Calculated properties

[DFT-PBEsol] Ta4Ru2N3 (C2/m), on the lattice of Ta4Nb2N3: ⟨d_NN⟩ = 2.130 Å, mean distance d_avg of the 3 nearest atoms from the Ru site = 2.193 Å
[DFT-PBE] Ti4MoN5 (R-3m), (0001)-plane biaxial strain: +2%, cell clamped out of plane: ⟨d_NN⟩ = 2.152 Å, shortest Ti nearest-neighbour distance = 2.137 Å, longest Ti–neighbour distance in the first coordination sphere = 2.156 Å
[r2SCAN+D3(BJ)] Sn2S3Se (P-3m1), using the Mo2S3Se cell parameters: ⟨d_NN⟩ = 2.526 Å, mean distance d_avg of the 6 nearest atoms from the Sn site = 2.548 Å
[DFT-PBEsol] Fe2Pt3Pd3 (P4mm), on the lattice of Fe2Pt3Ni3: ⟨d_NN⟩ = 2.582 Å, mean distance d_avg of the 12 nearest atoms from the Pd site = 2.603 Å